According to MACE-MPA-0 (machine-learned potential), La2Ti2O5Se (P4/mmm, No. 123) has a volume of 14.7 Å³ per atom.
According to DFT-LDA, yavapaiite-type BaMoP2O8 ((001) in-plane biaxial strain of +1%) has a net magnetic moment of 0.17 μB per atom.